| compound | space group | case | method | remark | result |
|---|---|---|---|---|---|
| RhNi2Cu2Al5 | P4mm | -0.5% biaxial strain in the (001) plane | HSE12s | - | near-Fermi-level density of states (DOS, window half-width ≈ 0.2 eV) 0.231 states/eV per atom |
| NbMoCu3Al3 | Pmm2 | +2.4% uniaxial strain along [001] | SCAN | - | near-Fermi-level density of states (DOS, window half-width ≈ 0.2 eV) 0.551 states/eV per atom |
| ScTe2 | Immm | +1.5% uniaxial strain along [010] | r²SCAN | - | near-Fermi-level density of states (DOS, window half-width ≈ 0.2 eV) 0.316 states/eV per atom; uniaxial tensile stress (negative in compression) 1.458 GPa |
| La2AlSi2 | Immm | - | r²SCAN+SOC | - | near-Fermi-level density of states (DOS, window half-width ≈ 0.2 eV) 0.653 states/eV per atom |
| IrAl2 | Fm-3m | - | r²SCAN | - | near-Fermi-level density of states (DOS, window half-width ≈ 0.2 eV) 0.398 states/eV per atom; mean Fermi velocity ⟨v_F⟩ 8.933 10⁵ m/s; isotropic shear modulus μ (Hill approximation) 45.73 GPa; isotropic Young's modulus in the Voigt–Reuss–Hill (VRH) scheme 124.8 GPa; elastic tensor component C11 207.8 GPa; elastic tensor component C12 126.3 GPa |
| Mo2W5 | R-3m | - | r²SCAN+D3(BJ)-ATM+SOC | - | near-Fermi-level density of states (DOS, window half-width ≈ 0.2 eV) 0.426 states/eV per atom |
| L12 TiPd3 | Pm-3m | - | mBEEF | doubtful: the average over energy may be far from the value at the Fermi level itself, and can even change the other way | near-Fermi-level density of states (DOS, window half-width ≈ 0.2 eV) 0.394 states/eV per atom; mean Fermi velocity ⟨v_F⟩ 2.549 10⁵ m/s |
| TiW2TaC4 | P2/m | - | r²SCAN | - | near-Fermi-level density of states (DOS, window half-width ≈ 0.2 eV) 0.338 states/eV per atom |
| CePt | Cmcm | +3.6% uniaxial strain along [100] | r²SCAN | - | near-Fermi-level density of states (DOS, window half-width ≈ 0.2 eV) 2.615 states/eV per atom; mean Fermi velocity ⟨v_F⟩ 1.580 10⁵ m/s; DOS spin polarization near E_F 68.92 %; maximum local spin moment 0.751 μ_B |
| Ti2WMoC4 | C2/m | - | HSE06 | - | near-Fermi-level density of states (DOS, window half-width ≈ 0.2 eV) 0.240 states/eV per atom |
| Mn2CuSnS4 | I-42m | on the lattice of Mn2AgSnS4 | PBEsol | - | near-Fermi-level density of states (DOS, window half-width ≈ 0.2 eV) 0.509 states/eV per atom; maximum local spin moment 3.818 μ_B |
| Ti3CrSi4 | R-3m | - | PBEsol | - | near-Fermi-level density of states (DOS, window half-width ≈ 0.2 eV) 0.548 states/eV per atom |
| W2RuCo5 | Amm2 | -1.5% uniaxial strain along [010] | PBEsol | - | near-Fermi-level density of states (DOS, window half-width ≈ 0.2 eV) 0.881 states/eV per atom; strain energy E_s 3.850 meV per atom; uniaxial tensile stress (negative in compression) -7.153 GPa |
| TiV2Ga3 | Cmmm | - | PBEsol | - | near-Fermi-level density of states (DOS, window half-width ≈ 0.2 eV) 0.521 states/eV per atom; isotropic shear modulus μ (Hill approximation) 77.77 GPa; isotropic Young's modulus in the Voigt–Reuss–Hill (VRH) scheme 199.2 GPa; ν_H 0.281; longitudinal acoustic velocity (polycrystalline average) 5.993 km s⁻¹; polycrystalline transverse sound velocity 3.310 km s⁻¹ |
| NiAg5In4 | C2/m | +2.4% biaxial strain in the (001) plane | HSEsol | - | near-Fermi-level density of states (DOS, window half-width ≈ 0.2 eV) 0.359 states/eV per atom; mean in-plane stress σ_∥ (positive = tensile) 2.209 GPa |
| Ca6Al2O | Fm-3m | - | r²SCAN+D3(BJ)-ATM | - | near-Fermi-level density of states (DOS, window half-width ≈ 0.2 eV) 1.010 states/eV per atom |